Calculated properties

1. orthorhombic tin selenide (#62): PET-OMAD-S (machine-learned potential) (remark: doubtful: it includes the strain energy of another functional's geometry) formation enthalpy -0.44 eV atom⁻¹ [measured: formation enthalpy -88.7 kJ/mol (298.15 K)]
2. (110) zincblende gallium nitride surface, 6.3 Å thick film: PBE0@PBE IP 7.01 eV [measured: GaN (P63mc): ionisation energy 7.5 eV (p-type; sum of electron affinity and band gap)]
3. BeZn2S2Te (Imm2), (010) surface, 5.9 Å film: DFT-PBEsol CBM depth below vacuum 3.83 eV
4. Au2AgSn (P-6m2), As substituting for Sn, 1 in 8: DFT-PBE density of electronic states g(E) within roughly 0.4 eV on either side of the Fermi level 0.434 states/eV per atom
5. Bi3SbS4Br4 (Pm): PBE+D3(BJ) hole eff. mass (directional harmonic avg.) 1.029 m₀, mixing energy relative to SbSBr and BiSBr in the Pnma structure 0.887 meV atom⁻¹
6. trigonal Fe<sub>3</sub>Co<sub>3</sub>NiPd<sub>2</sub> (#157): DFT-PBEsol density of electronic states g(E) within roughly 0.4 eV on either side of the Fermi level 1.190 states/eV per atom, spin polarization P close to the Fermi level -56.75 %, maximum local spin moment 2.615 Bohr magnetons, mixing energy relative to FeCoPd and FeCoNi in the P3m1 structure 10.17 meV atom⁻¹
7. rhombohedral ZrWCO (#160), hafnium substitutional on zirconium, site fraction 1/7: DFT-PBE (remark: doubtful: it includes the strain energy of another functional's geometry) substitution energy -0.26 eV
8. cubic MgZnAl<sub>4</sub>O<sub>8</sub> (#216): revPBE+D3 (remark: doubtful: it includes the strain energy of another functional's geometry) mixing energy relative to ZnAl<sub>2</sub>O<sub>4</sub> and MgAl<sub>2</sub>O<sub>4</sub> in the Fd-3m structure -1.280 meV atom⁻¹
9. trigonal NbSi<sub>3</sub>C<sub>4</sub> (#156), gallium substitutional on silicon (site 2 of 3), site fraction 1/12: PET-OMat-S (machine-learned potential) substitution energy 1.36 eV
10. orthorhombic Li<sub>4</sub>Si<sub>2</sub>PN<sub>3</sub> (#38): DFT-r2SCAN electron effective mass m* 0.36 m₀
11. cubic Nb<sub>6</sub>GaGe (#200): DFT-PBE formation enthalpy -0.24 eV atom⁻¹
12. Ga3Te2S, sheet: revPBE+D3(BJ) CBM depth below vacuum 3.62 eV
13. monoclinic Co<sub>5</sub>AgPd (#11): DFT-PBE density of electronic states g(E) within roughly 0.4 eV on either side of the Fermi level 1.022 states/eV per atom, spin polarization P close to the Fermi level -69.06 %, maximum local spin moment 1.819 Bohr magnetons, mixing energy relative to Co<sub>5</sub>Pd<sub>2</sub> and Co<sub>5</sub>Ag<sub>2</sub> in the R-3m structure 6.015 meV atom⁻¹
14. monoclinic Al<sub>5</sub>InN<sub>6</sub> (#10), neutral vacancy on the aluminum sublattice (site 3 of 3), supercell size: 24 atoms, reference: pure elements: DFT (LDA) (remark: doubtful: it includes the strain energy of another functional's geometry) defect formation enthalpy ΔH<sub>f</sub> 8.01 eV
15. Y3Sc2AlN6 (P3m1), C substituting for N (site 2 of 6), 5.56% C: PBE0 (remark: doubtful: the moment doesn't fit the electron count, so bands are partly filled on this k-mesh) net spin magnetic moment per cell 0.553 Bohr magnetons, maximum local spin moment 0.199 Bohr magnetons
16. TaMoGe2Si2 (C2/m): DFT-PBE density of electronic states g(E) within roughly 0.2 eV on either side of the Fermi level 0.278 states/eV per atom
17. tetragonal MnFeNi<sub>2</sub>Pt<sub>4</sub> (#139): DFT-PBEsol mean atomic volume 13.3 Å^3/atom
18. (100) alpha-potassium bifluoride surface, 11.2 Å thick film: DFT-PBEsol computed E<sub>g</sub>^dir 6.896 eV
19. trigonal Hg<sub>2</sub>ZnS<sub>2</sub>Se (#156): PET-OMat-S+D3(BJ) (machine-learned potential) (remark: without LO-TO splitting) maximum zone-center phonon frequency (no LO-TO splitting) 288 cm⁻¹
20. KAlMo2O8 (P-3m1), neutral Mo vacancy, 36-atom cell: vdW-DF-cx net spin magnetic moment per cell 0.000 Bohr magnetons, maximum local spin moment 0.881 Bohr magnetons
21. BiSb<sub>3</sub>S<sub>2</sub>Te<sub>4</sub>, 2D sheet: DFT-PBE electron effective mass m* 0.10 m₀
22. MgCd3S2Se2 (Cm), (010) surface, 8.4 Å film: PET-MAD-S 1.6 (machine-learned potential) surface energy γ 0.44 J m-2
23. hexagonal SnSiC<sub>2</sub> (#186), neutral silicon-on-tin antisite defect, supercell size: 32 atoms, reference: pure elements: DFT (LDA) (remark: doubtful: it includes the strain energy of another functional's geometry) defect formation enthalpy ΔH<sub>f</sub> -1.65 eV
24. (001) orthorhombic Ti<sub>2</sub>VC<sub>3</sub> surface (#71), 9.0 Å thick film: DFT (LDA) (remark: doubtful: it includes the strain energy of another functional's geometry) surface energy γ 4.13 J m-2